| compound | symmetry | case | functional | remark | ⁹¹Zr Fermi contact term A_iso [MHz] |
|---|---|---|---|---|---|
| ordered Hf0.5Zr0.5O2 | No. 7 | Si_Hf–Al_Hf, polar orthorhombic phase, Hf and Zr in alternate (001) planes, charge 0, spin 1/2, about C1 symmetry, nucleus: Zr with 7 O at 2.02 to 2.37 Å, 2.15 Å from the atom with the most spin | PBEsol on HSE06 geometries | a lower, rearranged state exists; the isotropic part is numerically unsure by about 3 MHz; the isotropic part lacks core polarization | 4.90 |
| monoclinic zirconium oxide | - | V_O–Nb_Zr, charge -1, spin 1, on the O site with 4 Zr at a mean 2.21 Å, about C1 symmetry, nucleus: Zr with 7 O at 2.05 to 2.29 Å, 3.43 Å from the atom with the most spin | PBEsol on HSE06 geometries | hardly checked against measurements for such a metal; the isotropic part is numerically unsure by about 3 MHz; the isotropic part lacks core polarization | -4.67 |
| polar orthorhombic hafnium dioxide | No. 29 | Zr_Hf–Sc_Hf, charge 0, spin 1/2, about C1 symmetry, nucleus: Zr with 7 O at 2.02 to 2.29 Å, part of the defect, 3.73 Å from the atom with the most spin | HSE06 | the isotropic part is numerically unsure by about 3 MHz; the electron may be partly the host's own; the isotropic part lacks core polarization | 0.69 |
| zircon-type ZrSiO4 | - | V_O–N_O, charge 0, spin 1/2, about Cs symmetry, nucleus: Zr with 1 N at 2.11 Å and 7 O at 2.14 to 2.34 Å, 3.55 Å from the atom with the most spin | HSE06 | this charge is never the stable one; the isotropic part is numerically unsure by about 3 MHz; the isotropic part lacks core polarization | -39.7 |
| wurtzite aluminium nitride | No. 186 | Zr_Al–Zr_Al, charge -1, spin 1/2, about Cs symmetry, nucleus: Zr with 5 N at 2.11 to 2.62 Å, part of the defect and with the most spin | DD-PBE0 on HSE06 geometries | hardly checked against measurements for such a metal; much of the isotropic part may be the PAW potential's error; the isotropic part is numerically unsure by about 3 MHz; the orbital term is left out, and may be large; the isotropic part lacks core polarization | 21.8 |